Calculated properties

Crystal & Symmetry & Case & Functional & Electronic DOS in a window of about ±0.2 eV centered on the Fermi energy [states/eV per atom] \\
\hline
4Hb-TaS$_{2}$ & - & two-dimensional crystal, 2 ML & DFT-r2SCAN & 0.589 \\
Sc$_{3}$BiTe$_{2}$(001) slab & Immm & 6.2 Å thick layer & vdW-DF3-opt2 & 0.751 \\